Q: What does vdW-DF-C09 give for Au₄Ru₄MoTa₃ (Imm2, no. 44) (remark: doubtful: it includes the strain energy of another functional's geometry)?
A: The formation energy per atom is -0.1 eV per atom.

Q: What does rev-vdW-DF2 give for Lu₂Ba₃O₇ (I4/mmm, no. 139) (pressure: 3 GPa)?
A: The density of states N(E) averaged over approximately EF ± 0.4 eV is 0.876 states/eV per atom.

Task: estimate the r²SCAN result for Al₂Co₃Ge₂ (Immm, no. 71) (-1% (100) biaxial strain).
Answer: lowest optical phonon frequency at Γ (imaginary shown as negative) 120.1 cm-1

Task: estimate the Stillinger-Weber (force field) result for Hg2TeSe (P-4m2).
Answer: ΔE_mix vs. F-43m HgTe and F-43m HgSe 8.210 meV/atom

Q: What does HISS give for Ag₂TiSb (P4/mmm, no. 123)?
A: The K0 is 105 GPa.

Task: estimate the HSE06 result for HgCd4Se5 (I-4).
Answer: lowest optical phonon frequency at Γ (imaginary shown as negative) 37.91 cm-1

Task: estimate the v2-sregTM result for Ga₂InBAs₄ (R3m, no. 160).
Answer: density of states N(E) averaged over approximately EF ± 0.2 eV 0.033 states/eV per atom

Task: estimate the LDA result for TeS₂ (R-3m, no. 166) (-3% (0001) biaxial strain, out-of-plane dimension fixed) (remark: without LO-TO splitting).
Answer: highest-frequency Γ mode without LO–TO splitting 319 cm-1

Q: What does PET-MAD-S 1.6 (machine-learned potential) give for Cd₃Mg₂SSe₄ (Imm2, no. 44)?
A: The V/N is 27 A^3/atom.

Task: estimate the vdW-DF3-opt2 result for BaSr2ZnSi2O8 (P-3m1) (remark: without LO-TO splitting).
Answer: highest-frequency Γ mode without LO–TO splitting 984 cm-1

Q: What does PBEsol give for NaCs₂SbSe₄ (I-42m, no. 121)?
A: The formation energy per atom is -0.8 eV per atom.

Task: estimate the r²SCAN result for Al₆GaBN₈ (P-4m2, no. 115) (-1% (001) biaxial strain).
Answer: lowest optical phonon frequency at Γ (imaginary shown as negative) 195.0 cm-1, orientation-averaged phonon thermal conductivity at room temperature 70.49 W/m·K, lattice thermal conductivity perpendicular to the c axis at room temperature 70.65 W/m·K, lattice thermal conductivity parallel to c (300 K) 70.17 W/m·K and κl,avg (300 K, no isotope scattering) 72.55 W/m·K

Task: estimate the PBEsol result for CdCs₂O₂ (I4/mmm, no. 139).
Answer: average electron effective mass 0.64 m_e

Q: What does PBE0-1/3 give for Ga₂InAsSb₂ (I-4m2, no. 119)?
A: The calculated bandgap is 1.4 eV.

Q: What does PBEsol give for AlMg₂LiSe₄ (I-4, no. 82)?
A: The static relative permittivity is 7.

Task: estimate the PBEsol+SOC result for Fe₂CaS₄ (I4/m, no. 87).
Answer: net magnetization 0.0 μB per atom